Calculated properties

* bcc Na (100)/cubic LaN (100) stack: r2SCAN+rVV10 (remark: this method failed a lab check: work of separation) separation work 0.463 J/m2
* F-43m CdTe(100) on P4mm BaTiO3(100), fit 2: r2SCAN+rVV10 with HSE06 band edges VBO (CdTe − BaTiO3) 1.29 eV, CBO (CdTe − BaTiO3) -0.698 eV
* Fm-3m Au(110) on P42/mbc SeO2(100): r2SCAN+rVV10 with HSE06 band edges (remark: this method failed a lab check: a barrier's change between two metals on one substrate) electron barrier height 1.97 eV, hole barrier height 3.05 eV
* Mn4Fe3Al (Immm): r2SCAN B_0 112 GPa
* MAX-phase Ti2GaC: r2SCAN ρ 5.41 g/cm3, E_hull (compound itself excluded from the hull) -18 meV per atom, crystal binding energy relative to isolated atoms 5.80 eV/atom, electronic DOS g(E_F) 0.31 per eV per atom
* Pbcn MgNb2O6(010) on P2/c ZnWO4(010): r2SCAN+rVV10 separation work 1.75 J/m2, shortest nearest-neighbor distance across the interface 2.08 Å, interface dipole potential 0.487 eV
* Ta2Ga (I4/mcm): r2SCAN ρ 14.26 g/cm3, E_hull (compound itself excluded from the hull) -3 meV per atom, crystal binding energy relative to isolated atoms 6.56 eV/atom, electronic DOS g(E_F) 0.46 per eV per atom
* gallium monophosphide: HSE06 calculated bandgap energy 2.25 eV [expt.: band gap = 2.25 eV (zincblende, 300 K)]